DFT results

Crystal; Space group; Method; Result; experiment
francisite (BiCu3O2(SeO3)2Cl); -; r²SCAN+rVV10; "density 5.50 g/cm³; energy above competing phases -13 meV/atom; cohesive energy 3.94 eV/atom"; density = 5.42 g/cm³ (francisite, calculated from X-ray cell)
Sr2RhAs; Cmcm; HSE06 hybrid DFT; theoretical band gap 0.00 eV; -
Na3NiMn2O6; C2; GGA-PBE; volume 10.5 Å³/atom; -
AgCNO; Cmcm; HSE06 hybrid DFT; theoretical least direct gap 3.38 eV; -